Within DFT (PBEsol), Rh8MoTa in Cmmm is found to have an average volume per atom of 14.0 Å3/atom.

Palladium on a lattice site (Pd_Ta) in alpha-tantalum metal (1 in every 32 substituted) was studied in DFT (PBEsol) (remark: doubtful), where its D(E) averaged from about 0.4 eV below to about 0.4 eV above EF equals 1.194 states/eV per atom.

Within r2SCAN meta-GGA, a (110) film of NiCu4 (about 8 Å thick ({210} on the underlying cubic axes), with Ir for the outermost Cu) is found to have a net spin moment of 0.37 Bohr magnetons per atom.

Within HSE06 hybrid DFT, indium on the magnesium site (In_Mg) (9-fold site) in Mg4CaBa3 in P4/mmm (1 in every 16 substituted) is found to have a D(E) averaged from about 0.4 eV below to about 0.4 eV above EF of 0.768 states/eV per atom.

Within r2SCAN meta-GGA, neutral antisite sodium on the silver sublattice (Na_Ag) in AgNa2PO4 in I-42m (pure-element reservoirs, 32-atom supercell) is found to have a formation energy of -2.99 eV.

Within r2SCAN+D3(BJ)-ATM, antimony on the sulfur site (Sb_S) (next to 2 In and 1 Sc) in InScS3 in Cc (1 in every 18 substituted) (remark: doubtful: it includes the strain energy of another functional's geometry) is found to have a substitution energy of 2.55 eV.

Within DFT-LDA, a neutral missing titanium atom (v_Ti) (site 2 of 3) in H2Ti6O13 in C2/m (cell size N_atoms = 42) (remark: doubtful: the moment doesn't fit the electron count, so bands are partly filled on this k-mesh) is found to have a total magnetic moment per cell of 2.899 Bohr magnetons and a largest local spin magnetic moment μ_spin of 0.761 Bohr magnetons.

Within DFT-LDA, a (11-20)-oriented AlBAs2 surface in R3m (thickness t = 7.3 Å) is found to have an ionization energy of 5.36 eV.

Within HISS, P substituting for C (site 3 of 3) in Ti4Cr2C3N3 in P3m1 (1 in 12) is found to have a total magnetic moment per cell of 14.71 Bohr magnetons and a largest local spin magnetic moment μ_spin of 2.651 Bohr magnetons.

Within WC, the (100) surface of Cu2InSn in Pmmn (8.1 Å film) is found to have a theoretical E_gap of 0.00 eV.

Within HSE06 hybrid DFT, a (10-11)-oriented CaLi4Sb2 surface in R-3m (thickness t = 7.9 Å) is found to have a theoretical direct gap Eg,dir of 1.274 eV.

a (101)-oriented CuNb5 surface in P4/mmm (thickness t = 12.4 Å) was studied in DFT-LDA (remark: doubtful: it includes the strain energy of another functional's geometry), where its surface energy σ equals 2.86 J/m².

Within r2SCAN meta-GGA, Ir substituting for Si in Bi4Si3O12 in I-43d (1 in 6) (remark: doubtful) is found to have a substitution energy of 9.40 eV.

TiSn2TaSe5S3 in Pm was studied in rev-vdW-DF2, where its average volume per atom equals 23.8 Å3/atom.

An ultrathin sheet of ZrIn2Se3 in P21/m (2-layer) was studied in rVV10, where its E_vac − E_CBM equals 3.96 eV.

A neutral Hg vacancy (site 1 of 2) in Hg2Zn5S6Te in R3m (42-atom cell) was studied in HSE06 hybrid DFT (remark: doubtful), where its total magnetic moment per cell equals 0.000 Bohr magnetons.

Within TASK, a neutral missing tellurium atom (v_Te) (site 3 of 7) in Zn7CdSeTe7 in Pm (cell size N_atoms = 32) is found to have a theoretical maximum bandgap in the neighbourhood of the Fermi energy of 2.137 eV and a theoretical highest occupied to lowest unoccupied eigenvalue gap of 2.137 eV.

The (10-10) surface of AuCrTe2 in R-3m (6.8 Å film) was studied in DFT (PBEsol), where its ⟨dNN⟩ equals 2.607 angstrom, its extent of the slab's atomic coordinates along the surface normal equals 6.500 angstrom and its shortest interatomic distance d_min equals 2.547 angstrom.

Nitrogen on the oxygen site (N_O) (site 1 of 6) in HfZr3O8 in Pmm2 (doped with 6.25% nitrogen) was studied in r2SCAN meta-GGA, where its lattice constant a equals 3.451 angstrom, its lattice parameter b equals 7.634 angstrom, its length of lattice vector c equals 5.187 angstrom, its mean dopant-site bond length (CN = 2) equals 2.133 angstrom and its ΔV/V (per-atom volumes) equals 1.549 %.

Yttrium on the magnesium site (Y_Mg) in VMgO2 in C2/m (1 in every 8 substituted) was studied in r2SCAN meta-GGA, where its lattice constant a equals 5.142 angstrom, its lattice parameter b equals 3.083 angstrom, its length of lattice vector c equals 5.292 angstrom, its mean dopant-site bond length (CN = 6) equals 2.260 angstrom and its ΔV/V (per-atom volumes) equals 3.183 %.

Yttrium on the tantalum site (Y_Ta) in gamma′-Co3Ta (1 in every 8 substituted) was studied in r2SCAN meta-GGA, where its D(E) averaged from about 0.4 eV below to about 0.4 eV above EF equals 0.897 states/eV per atom.

Within MACE-MPA-0 (machine-learned potential), CuAgSrGe2 in I-4m2 is found to have a C44 of 28.34 GPa and a polycrystalline Poisson's ratio ν (Hill average) of 0.313.

Cadmium on the magnesium site (Cd_Mg) (site 1 of 2) in Au4HfMg3 in P4/mmm (1 in every 12 substituted) was studied in HSE06 hybrid DFT, where its D(E) averaged from about 0.4 eV below to about 0.4 eV above EF equals 0.380 states/eV per atom.

NiPdSi2 in P21/m was studied in DFT-LDA, where its E_f equals -0.59 eV atom⁻¹.

a (100)-oriented Pd3PtMg2 surface in Cmmm (thickness t = 4.0 Å) was studied in v2-sregTM (remark: doubtful), where its D(E) averaged from about 0.2 eV below to about 0.2 eV above EF equals 0.663 states/eV per atom.

Within HSE06 hybrid DFT, InTa2Se2S2 in Imm2 is found to have a D(E) averaged from about 0.2 eV below to about 0.2 eV above EF of 0.286 states/eV per atom.

Within r2SCAN+D3(BJ), a boron-on-copper substitution in chalcopyrite copper indium sulfide (sublattice concentration 1/8) (remark: doubtful) is found to have a substitution energy of 2.91 eV.

a (100)-oriented AuNiPdTi surface in I-4m2 (thickness t = 7.7 Å) was studied in HSE06 hybrid DFT, where its D(E) averaged from about 0.2 eV below to about 0.2 eV above EF equals 0.549 states/eV per atom.

Within r2SCAN meta-GGA, AlCuAg in I4mm is found to have a lattice constant a of 3.113 angstrom, a length of lattice vector c of 8.863 angstrom, a mass density of 7.673 g/cm³, a ⟨dNN⟩ of 2.591 angstrom and a shortest interatomic distance d_min of 2.532 angstrom.

Within HSE06+D3, an ultrathin sheet of Zr2Se3Te in Cm (2-layer) is found to have a ⟨dNN⟩ of 2.714 angstrom, an out-of-plane distance between the outermost atoms of 9.932 angstrom and a mean interlayer distance of 6.534 angstrom.

Within vdW-DF, Bi3Sc8AsTe4 in R-3m is found to have a D(E) averaged from about 0.4 eV below to about 0.4 eV above EF of 0.586 states/eV per atom.

Hf substituting for W (6-fold site) in Zr3W3Al2C4 in P-3m1 (1 in 12) was studied in r2SCAN meta-GGA (remark: doubtful), where its substitution energy equals -2.40 eV.